amorphous SiO2 with 4.1×10¹⁴ OH/cm², reaction O-[C3H9Si]* + MoO2Cl2 → O-MoOCl2(O[C3H9Si])* at a full inhibitor layer of hexamethyldisilazane (bound by SiMe3(NHSiMe3) + H* → SiC3H9* + SiC3H11N; 2.8 per nm²), A = 1.45 nm² per cell / r²SCAN+rVV10 (remark: one patch of a glass that a learned potential made; the slab has a lower form) / Bader partial charge on the reacting Si atom in the transition-state structure 2.98 e / Bader partial charge on the reacting Mo atom in the transition-state structure 2.54 e